We ran r2SCAN meta-GGA on VO<sub>2</sub>(R) (-0.75% [110] uniaxial strain) and found that its net spin moment is 0.33 μ_B/atom. We ran PET-OMat-S (machine-learned potential) on Nb<sub>3</sub>Mo<sub>2</sub>Cu (No. 123) and found that its ΔH<sub>f</sub> is -0.01 eV atom⁻¹.